TiNb in Cmmm, no. 65, biaxially strained by +1% in the (010) plane
functional: PET-MAD-S 1.6 (machine-learned potential)
remark: doubtful: it relaxed to a cell whose proportions differ from the given one's by over 8%
energy relative to the unstrained cell: 0.749 meV/atom
mean in-plane stress, positive in tension: 0.744 GPa

ordered In0.2Al0.8N in R-3m, no. 166, (0001) biaxial strain, ε∥ = -2.25%, ε⊥ = 0
functional: SevenNet-l3i5 (machine-learned potential)
energy relative to the unstrained cell: 19.54 meV/atom
mean in-plane stress, positive in tension: -15.68 GPa

SnSi2O6 in C2, +3.6% shear strain between [001] and [010]
functional: GGA-PBE
energy relative to the unstrained cell: 1.105 meV/atom
shear stress: 0.713 GPa

Ba2Zr6BCl17 in I4/m, no. 87, (110) biaxial strain, ε∥ = +2.4%, ε⊥ = 0
functional: PET-MAD-S 1.6 (machine-learned potential)
energy relative to the unstrained cell: 4.914 meV/atom
mean in-plane stress, positive in tension: 1.188 GPa

NaLaRu2O6 in Amm2, no. 38, biaxially strained by +2% in the (001) plane
functional: MACE-MPA-0 (machine-learned potential)
energy relative to the unstrained cell: 7.333 meV/atom
mean in-plane stress, positive in tension: 4.878 GPa

Mg4GeSiO8 in P3m1, +2.25% biaxial strain in the (10-10) plane
functional: SevenNet-l3i5 (machine-learned potential)
energy relative to the unstrained cell: 8.101 meV/atom
mean in-plane stress, positive in tension: 5.064 GPa

LiAg2 in P-62m, no. 189, uniaxially strained by -2.4% along [1-100]
functional: MACE-MPA-0 (machine-learned potential)
energy relative to the unstrained cell: 1.830 meV/atom
uniaxial stress, positive in tension: -1.425 GPa

EuTa2O6 in P4/mmm, no. 123, biaxially strained by -1.6% in the (001) plane
functional: PET-OMat-S (machine-learned potential)
energy relative to the unstrained cell: 9.599 meV/atom
mean in-plane stress, positive in tension: -6.967 GPa